Crystal  Symmetry  Method  Energy of formation [eV/atom]
HgK2Te  No. 225  DFT-PBEsol  -0.73